{"compound": "Si impurity in a Σ7 [-111](321) symmetric tilt boundary of BCC W", "system": "substitutional (W replaced), solute loading 2.66 atoms per nm²", "method": "r²SCAN + Landauer transport", "remark": "this method missed its lab check on pure metals' clean boundaries; may not be converged", "impurity-induced excess boundary resistance (resistance × area) [fΩ m²]": 0.5, "area-specific resistance [fΩ m²]": 1.68, "mean electron reflection probability [%]": 58.1, "Landauer G/A [×10¹⁵ S/m²]": 0.3466}